Computed values

[r2SCAN] double perovskite NaLa2OsO6, at T = 300 K: upper cut-off frequency enclosing 50% of the integrated spectral thermal conductivity κ(ω) for 100 nm grains = 56 cm⁻¹, upper cut-off frequency enclosing 90% of the integrated spectral thermal conductivity κ(ω) for 100 nm grains = 145 cm⁻¹
[r2SCAN] Ce3CuGeS7 [P63], at 600 K: upper cut-off frequency enclosing 50% of the integrated spectral thermal conductivity κ(ω) for 100 nm grains = 42 cm⁻¹, upper cut-off frequency enclosing 90% of the integrated spectral thermal conductivity κ(ω) for 100 nm grains = 93 cm⁻¹
[r²SCAN+rVV10] Mg5MnSb4 [P3m1], at 300 K: upper cut-off frequency enclosing 50% of the integrated spectral thermal conductivity κ(ω) for 100 nm grains = 50 cm⁻¹, upper cut-off frequency enclosing 90% of the integrated spectral thermal conductivity κ(ω) for 100 nm grains = 97 cm⁻¹
[r2SCAN] GeSi [P-6m2], at 600 K: upper cut-off frequency enclosing 50% of the integrated spectral thermal conductivity κ(ω) for 100 nm grains = 102 cm⁻¹, upper cut-off frequency enclosing 90% of the integrated spectral thermal conductivity κ(ω) for 100 nm grains = 188 cm⁻¹
[r²SCAN+rVV10] Rb3Rh2Br9 [P63/mmc], at 300 K: upper cut-off frequency enclosing 50% of the integrated spectral thermal conductivity κ(ω) for 100 nm grains = 23 cm⁻¹, upper cut-off frequency enclosing 90% of the integrated spectral thermal conductivity κ(ω) for 100 nm grains = 64 cm⁻¹
[r2SCAN] Ba3YRhO6 [R-3c], at 300 K: upper cut-off frequency enclosing 50% of the integrated spectral thermal conductivity κ(ω) for 100 nm grains = 76 cm⁻¹, upper cut-off frequency enclosing 90% of the integrated spectral thermal conductivity κ(ω) for 100 nm grains = 234 cm⁻¹
[r2SCAN] Ge1 Li3 Na1 O4 [I4_1/a, #88], at T = 300 K: upper cut-off frequency enclosing 50% of the integrated spectral thermal conductivity κ(ω) for 100 nm grains = 56 cm⁻¹, upper cut-off frequency enclosing 90% of the integrated spectral thermal conductivity κ(ω) for 100 nm grains = 143 cm⁻¹
[r2SCAN] Cr1 In2 S4 [Imma, #74], at T = 300 K: upper cut-off frequency enclosing 50% of the integrated spectral thermal conductivity κ(ω) for 100 nm grains = 51 cm⁻¹, upper cut-off frequency enclosing 90% of the integrated spectral thermal conductivity κ(ω) for 100 nm grains = 155 cm⁻¹